Simulation summary

We ran r²SCAN+rVV10 on cubic CoSi2(110) on orthorhombic Ir2Si(010) and found that its interfacial work of separation is 4.48 J/m^2, its closest atomic contact across the interface is 2.32 Å and its CPD is -0.177 eV.
When tetragonal Ti5Te4(110) on hexagonal BN(0001) is calculated with r²SCAN+rVV10, the closest atomic contact across the interface is 3.48 Å and the interface dipole is 0.306 eV.